Calculated properties

* amorphous Ta2O5, reaction Ta-O + HF → Ta-F + H-O of one molecule with one Ta-O bond, at one 1.84 Å bond picked as typical, with the attacked Ta bonded to 6 O, and the leaving O to 2 Ta at an angle of 145° to the bond, with the molecule beside it, before it reacts: r²SCAN+rVV10 (remark: a learned potential made the glass) partial charge of the attacked tantalum from Bader analysis 2.94 e, Bader charge q(O) of the leaving atom -1.19 e, AIM charge on the fluorine atom from the reactant molecule -0.79 e, transferred-H Bader charge 0.75 e